interstitial H near the interface of SiO2 on relaxed Si0.75Ge0.25(001), Si$_{0.75}$Ge$_{0.25}$ side of interface 1, 0.2 Å in, coordinated by 2 Si when charged +1 and by 1 Si when charged -1 / TASK (remark: one site in one model; its depth differs with its charge; the same calculation in HSE06 missed its lab check) / U_eff (q = 0): -0.32 eV
an As vacancy near the interface of Al2O3 on As-terminated In0.5Ga0.5As(001), 3.8 Å into the In0.5Ga0.5As from interface 1, the upper As-terminated (001) face of In0.5Ga0.5As against Al2O3, at a site bonded to 2 Ga + 2 In / DFT (r2SCAN) (remark: one site in one model; the defect moves or rebonds away from this site; includes a wider rearrangement of the stack; not converged with the cell's size; the same calculation in HSE06 missed its lab check) / U_eff (q = -2): -0.43 eV
an O vacancy near the interface of SiO2 on Ge(001), 0.4 Å into the Ge from interface 2, at a site bonded to 2 Ge / TASK (remark: one site in one model; the same calculation in HSE06 missed its lab check) / U_eff (q = -1): -1.35 eV
V_Al near the Al$_{0.5}$Ga$_{0.5}$N/GaN(0001) interface, with the Al$_{0.5}$Ga$_{0.5}$N pseudomorphic, 4.1 Å into Al$_{0.5}$Ga$_{0.5}$N from interface 1, Ga-face (0001) GaN against Al$_{0.5}$Ga$_{0.5}$N, site bonded to 4 N / TASK (remark: one site in one model; a broken-symmetry spin state; the same calculation in HSE06 missed its lab check) / U_eff (q = 0): 0.84 eV